r2SCAN gives KLiTiN₂ (#12) an electron effective mass of 1.40 m_0.
r2SCAN gives BaGe₇N₁₀ (#7) an electron effective mass of 0.30 m_0.
r²SCAN+rVV10 gives LiTlSm₂S₄ (#63) an electron effective mass of 0.66 m_0.
r²SCAN+rVV10 gives Cs₂PaI₂Cl₄ (#139) an electron effective mass of 8.30 m_0.
r2SCAN gives zinc disulfide (ZnS₂) (#205) an electron effective mass of 0.58 m_0.
r²SCAN+rVV10 predicts that C₁₅H₉Br₃N₂O₂ (#1) has an electron effective mass of 25.00 m_0.
HSE06 with spin–orbit coupling predicts that Cu₂HgSnSe₂S₂ (#5) has an electron effective mass of 0.09 m_0.
r²SCAN+U predicts that CuMnIrO6 (C2/c) has an electron effective mass of 2.20 m_0.
r²SCAN+rVV10 gives SrAu2Se2 (I41/amd) an electron effective mass of 0.41 m_0.
r²SCAN+rVV10 predicts that CsCaScBr₆ (#149) has an electron effective mass of 27.00 m_0.
r2SCAN gives BaCr10S16 (P-1) an electron effective mass of 2.50 m_0.
r²SCAN+rVV10 predicts that Cs2Ag2HfS4 (C222) has an electron effective mass of 0.52 m_0.
r2SCAN gives NaLi₂InCl₆ (#146) an electron effective mass of 0.98 m_0.
r²SCAN+rVV10 predicts that C10H6B2N4F4 (C2/m) has an electron effective mass of 4.00 m_0.
r2SCAN gives Th₂Te₃O₁₁ (#14) an electron effective mass of 1.90 m_0.
r2SCAN predicts that RbLi3S2 (C2/m) has an electron effective mass of 0.41 m_0.